Calculated properties

crystal	symmetry	case	functional	remark	result
Bi2FeAlO6	R3	+2% biaxial strain in the (0001) plane	r2SCAN	not the ground state	net magnetic moment 0.5 μB per atom
BaMn3V4O12	No. 1	-	r2SCAN	-	computed gap between filled and empty bands at the mesh's k-points, which can be wider than the band gap (0 if under 0.1 eV) 0.00 eV